Simulation summary

According to DFT-r2SCAN, the O-doped (10-11)[1-210] symmetric tilt grain boundary in hcp Ru (with 1.52 solute atoms per square nanometre) (remark: this method missed its lab check) has a segregation energy from its most stable site in bulk Ru (negative if bound) (most stable site) of -0.85 eV.